Simulation summary

Fd-3m LaRh2(111) on P63/mmc Ru(0001) was studied in r²SCAN+rVV10, where its separation work equals 3.31 J/m2, its shortest interatomic distance across the interface equals 2.63 Å and its contact potential difference Φ(LaRh2) − Φ(Ru) equals -2.08 eV.
Sr2TiO4(001) covered by YMg(100) was studied in r²SCAN+rVV10 (remark: this method failed a lab check: work of separation), where its separation work equals 2.20 J/m2.
SrMoO4(001) covered by Cu2ZnGeS4(001) was studied in r²SCAN+rVV10, where its separation work equals 0.684 J/m2, its shortest interatomic distance across the interface equals 2.17 Å and its interfacial dipole equals 0.653 eV.
Within r²SCAN+rVV10, the N-terminated TaN(10−12) (tungsten carbide structure)–Bi(0001) interface is found to have an ideal work of separation (W_sep) of 0.590 J/m2, an adhesion energy Wad (capped at twice the metal's surface energy) of 0.592 J/m2, an equilibrium contact angle of 25.5 degrees and a vertical distance across the interface of 2.21 Å.
the TaN(10−11) (ε-TaN structure)–Os(0001) interface was studied in r²SCAN+rVV10, where its ideal work of separation (W_sep) equals 3.95 J/m2, its adhesion energy Wad (capped at twice the metal's surface energy) equals 3.95 J/m2, its equilibrium contact angle equals 85.1 degrees and its vertical distance across the interface equals 1.73 Å.
Na2Te(111) covered by CuAlTe2(110) was studied in r²SCAN+rVV10, where its separation work equals 0.329 J/m2, its shortest interatomic distance across the interface equals 2.70 Å and its interfacial dipole equals 1.60 eV.
Within r²SCAN+rVV10, HoRh(110) covered by TiAl(101) is found to have a separation work of 2.98 J/m2, a shortest interatomic distance across the interface of 2.44 Å and a contact potential difference Φ(TiAl) − Φ(HoRh) of 0.656 eV.
Within r²SCAN+rVV10, Fm-3m Cu(111) on R-3 BiI3(0001) (remark: this method failed a lab check: work of separation) is found to have a separation work of 0.545 J/m2.
Within r²SCAN+rVV10, Cu3AsS4(010) covered by PtTe2(0001) (remark: this method failed a lab check: work of separation) is found to have a separation work of 0.364 J/m2.
Within r²SCAN+rVV10, the SrHfO3(001) (orthorhombic perovskite type)–Ir(001) interface (remark: this method failed a lab check: a work of adhesion's change between two substrates) is found to have an ideal work of separation (W_sep) of 2.10 J/m2, an adhesion energy Wad (capped at twice the metal's surface energy) of 2.10 J/m2 and an equilibrium contact angle of 114 degrees.
P-3m1 PtSe2(0001) on Fm-3m BaTe(100) was studied in r²SCAN+rVV10 (remark: this method failed a lab check: work of separation), where its separation work equals 0.390 J/m2.
Pt(111) covered by CoSn(0001), fit 2 was studied in r²SCAN+rVV10, where its separation work equals 3.84 J/m2, its shortest interatomic distance across the interface equals 2.49 Å and its contact potential difference Φ(CoSn) − Φ(Pt) equals -1.19 eV.